| Formula | Space group | System | Theory | Remark | Mean Fermi speed [10⁵ m/s] |
|---|---|---|---|---|---|
| TiMoRu2 | P4/mmm | - | AM05 | - | 4.212 |
| PbGa2 | I4/mmm | - | WC | doubtful | 12.58 |
| Hf2OsIn | P4/mmm, tetragonal | on the lattice of Hf2FeIn | HSE12 | doubtful | 4.283 |
| platinum monogermanide | P6_3/mmc, hexagonal | on the lattice of ZrGe | optB88-vdW | doubtful | 5.925 |
| YbZn | Pm-3m, cubic | on the lattice of YbPt | DFT (r2SCAN) | doubtful | 2.704 |
| Ti3Sn | Pm-3m, cubic | +2.25% shear strain between [110] and [001] | DFT (LDA) | doubtful | 1.989 |
| B2 IrAl | Pm-3m | +0.75% uniaxial strain along [001] | DFT-PBEsol | doubtful | 4.064 |
| Pd3Cd | Pm-3m, cubic | on the lattice of Pd3In | LAK | doubtful | 3.219 |
| Co2CuIn | P4/mmm | - | SCAN | doubtful | 4.910 |
| TaZnGa2 | P4/mmm, tetragonal | - | DFT-PBEsol | doubtful | 6.043 |
| CrS | P63/mmc | on the lattice of CrSe | MS0 | doubtful | 2.804 |
| tin selenide | Pm-3m, cubic | - | HSE12 | doubtful | 8.402 |